Simulation summary

- monoclinic ZrO2, F_O-F_i pair, charge +1, spin 1/2, on the O site with 3 Zr at a mean 2.09 Å, about C1 symmetry, nucleus: Zr with 7 O at 2.06 to 2.32 Å and 1 F at 2.18 Å, 2.24 Å from the atom with the most spin: r2SCAN on HSE06 geometries (remark: the isotropic part is numerically unsure by about 3 MHz; the isotropic part lacks core polarization; in a test radical the isotropic part was over 25% off the all-electron value) isotropic hyperfine parameter a for zirconium-91 2.36 MHz
- zircon (ZrSiO4), N_O-V_O pair, charge +2, spin 1/2, about Cs symmetry, nucleus: Zr with 6 O at 2.05 to 2.33 Å and 1 N at 2.23 Å, 2.23 Å from the atom with the most spin: DD-PBE0 on HSE06 geometries (remark: the isotropic part is numerically unsure by about 3 MHz; the isotropic part lacks core polarization) isotropic hyperfine parameter a for zirconium-91 14.6 MHz
- HfZrO4 in Pc, monoclinic, Ag_Hf, polar orthorhombic phase, Hf and Zr in alternate (001) planes, charge -2, spin 1/2, about C1 symmetry, nucleus: Zr with 7 O at 2.05 to 2.24 Å, 3.44 Å from the atom with the most spin: HSE06 (remark: hardly checked against measurements for such a metal; the isotropic part is numerically unsure by about 3 MHz; the isotropic part lacks core polarization) isotropic hyperfine parameter a for zirconium-91 2.64 MHz
- baddeleyite-type HfO2, Ta_Hf-Zr_Hf pair, charge -1, spin 1, about C1 symmetry, nucleus: Zr with 7 O at 2.06 to 2.29 Å, part of the defect, 3.33 Å from the atom with the most spin: r2SCAN on HSE06 geometries (remark: hardly checked against measurements for such a metal; the isotropic part is numerically unsure by about 3 MHz; the isotropic part lacks core polarization; in a test radical the isotropic part was over 25% off the all-electron value) isotropic hyperfine parameter a for zirconium-91 5.55 MHz